Calculated properties

Q: What does r2SCAN give for a Zn atom (bonded to 4 O; to 5 O without the defect; 3.46 Å from the defect) at an O vacancy with one H 2.7 Å away (charge -1; as H on metal; the missing O was bonded to 1 In and 2 Zn; the metals nearest to the vacant site are Zn at 1.2 Å, Zn at 1.8 Å, In at 2.3 Å, Ga at 2.9 Å and Ga at 2.9 Å) in amorphous InGaZnO4 (remark: such values missed their lab check; a learned potential made the glass; metals trap two of the electrons, and in HSE06 such forms are almost never as stable as charge +1; the sign means little, as η is near 1)?
A: The ⁶⁷Zn quadrupole coupling constant (C_Q) is -25.6 MHz and the asymmetry parameter η of the electric field gradient tensor is 0.95.

Q: What does HSE06 on r2SCAN geometries give for a Zn atom (bonded to 5 O; 2.81 Å from the defect) at interstitial H (charge +1; as a hydroxyl; nearest metals Zn at 2.3 Å, Zn at 2.4 Å, Zn at 2.5 Å, Zn at 2.5 Å and Zn at 2.8 Å) in a-In-Zn-O (cation ratio In:Zn = 1:5) (remark: such values missed their lab check; a learned potential made the glass)?
A: The ⁶⁷Zn quadrupole coupling constant (C_Q) is 16.9 MHz.

Q: What does HSE06 on r2SCAN geometries give for a Zn atom (bonded to 5 O; to 4 O without the defect; 2.73 Å from the defect) at interstitial H (charge -1; as a hydroxyl; nearest metals Ga at 2.5 Å, Zn at 2.5 Å, Ga at 2.5 Å, Ga at 2.5 Å and Ga at 2.7 Å) in amorphous In-Ga-Zn-O (In:Ga:Zn = 1:4:1) (remark: such values missed their lab check; a learned potential made the glass; metals trap two of the electrons, and in HSE06 such forms are almost never as stable as charge +1; includes a lasting rearrangement of the glass; the sign means little, as η is near 1)?
A: The ⁶⁷Zn quadrupole coupling constant (C_Q) is -25.4 MHz.

Q: What does r2SCAN give for a Zn atom (bonded to 4 O; 2.43 Å from the defect) at interstitial H (charge -1; as a hydroxyl; nearest metals Zn at 2.4 Å, Zn at 2.4 Å, In at 2.6 Å, In at 2.7 Å and Ga at 3.1 Å) in amorphous In-Ga-Zn-O (In:Ga:Zn = 5:1:6) (remark: such values missed their lab check; a learned potential made the glass; it may ionize in a larger cell; metals trap two of the electrons, and in HSE06 such forms are almost never as stable as charge +1)?
A: The ⁶⁷Zn quadrupole coupling constant (C_Q) is -16.3 MHz and the asymmetry parameter η of the electric field gradient tensor is 0.30.

Q: What does r2SCAN give for a Zn atom (bonded to 4 O at 1.93 to 2.07 Å) in a-In-Zn-O (cation ratio In:Zn = 1:2) (melt-quench model no. 5, without defects) (remark: such values missed their lab check; a learned potential made the glass)?
A: The ⁶⁷Zn quadrupole coupling constant (C_Q) is -16.2 MHz and the asymmetry parameter η of the electric field gradient tensor is 0.57.

Task: estimate the r2SCAN result for a Zn atom (bonded to 5 O at 1.92 to 2.37 Å) in amorphous In-Ga-Zn-O (In:Ga:Zn = 3:2:1) (melt-quench model no. 8, without defects) (remark: such values missed their lab check; a learned potential made the glass).
Answer: ⁶⁷Zn quadrupole coupling constant (C_Q) 13.9 MHz and asymmetry parameter η of the electric field gradient tensor 0.69

Task: estimate the LAK on r2SCAN geometries result for a Zn atom (bonded to 4 O; to 5 O without the defect; 3.64 Å from the defect) at interstitial H (charge -1; as a hydroxyl; nearest metals In at 2.6 Å, Ga at 2.6 Å, In at 2.7 Å, Ga at 2.8 Å and In at 2.8 Å) in amorphous In-Ga-Zn oxide (In:Ga:Zn = 2:3:1) (remark: such values missed their lab check; a learned potential made the glass; metals trap two of the electrons, and in HSE06 such forms are almost never as stable as charge +1; includes a lasting rearrangement of the glass).
Answer: ⁶⁷Zn quadrupole coupling constant (C_Q) -26.0 MHz

Q: What does LAK on r2SCAN geometries give for a Zn atom (bonded to 4 O; 3.31 Å from the defect) at an O vacancy with one H 3.1 Å away (charge -1; as H on metal; the missing O was bonded to 1 In, 1 Ga and 2 Zn; the metals nearest to the vacant site are In at 1.7 Å, In at 2.1 Å, Zn at 2.2 Å, Ga at 2.7 Å and Zn at 3.2 Å) in amorphous In-Ga-Zn-O (In:Ga:Zn = 1:1:2) (remark: such values missed their lab check; a learned potential made the glass; metals trap two of the electrons, and in HSE06 such forms are almost never as stable as charge +1; includes a lasting rearrangement of the glass)?
A: The ⁶⁷Zn quadrupole coupling constant (C_Q) is 18.0 MHz.

Task: estimate the r2SCAN result for a Zn atom (bonded to 4 O; 3.82 Å from the defect) at an O vacancy holding one H (charge +1; as H on metal; the missing O was bonded to 2 Ga and 1 Zn; nearest metals Zn at 1.9 Å, Ga at 2.0 Å, Ga at 2.4 Å, Zn at 3.2 Å and Ga at 3.3 Å) in a-Ga-Zn-O (cation ratio Ga:Zn = 1:2) (remark: such values missed their lab check; a learned potential made the glass).
Answer: ⁶⁷Zn quadrupole coupling constant (C_Q) 29.0 MHz and asymmetry parameter η of the electric field gradient tensor 0.78

Task: estimate the r2SCAN result for a Zn atom (bonded to 4 O; 3.68 Å from the defect) at two interstitial H from a split H2 (charge 0; as one H on metal and a hydroxyl; the metals nearest to either H are Zn at 1.8 Å, In at 2.0 Å, Zn at 2.5 Å, In at 2.6 Å and In at 2.6 Å) in a-In-Zn-O (cation ratio In:Zn = 2:1) (remark: such values missed their lab check; a learned potential made the glass).
Answer: ⁶⁷Zn quadrupole coupling constant (C_Q) 30.7 MHz and asymmetry parameter η of the electric field gradient tensor 0.55

Q: What does HSE06 on r2SCAN geometries give for a Zn atom (bonded to 3 O and 1 H; to 4 O without the defect; 1.73 Å from the defect) at an O vacancy holding one H (charge +1; as H on metal; the missing O was bonded to 2 Ga and 1 Zn; nearest metals Ga at 1.6 Å, Ga at 2.0 Å, Zn at 2.5 Å, Zn at 3.1 Å and Zn at 3.3 Å) in a-Ga-Zn-O (cation ratio Ga:Zn = 1:1) (remark: such values missed their lab check; a learned potential made the glass)?
A: The ⁶⁷Zn quadrupole coupling constant (C_Q) is -21.1 MHz.

Q: What does HSE06 on r2SCAN geometries give for a Zn atom (bonded to 4 O; 2.71 Å from the defect) at interstitial H (charge +1; as a hydroxyl; nearest metals In at 2.7 Å, Zn at 2.7 Å, Zn at 2.8 Å, In at 2.8 Å and In at 2.9 Å) in amorphous In-Ga-Zn oxide (In:Ga:Zn = 4:1:1) (remark: such values missed their lab check; a learned potential made the glass)?
A: The ⁶⁷Zn quadrupole coupling constant (C_Q) is -28.2 MHz.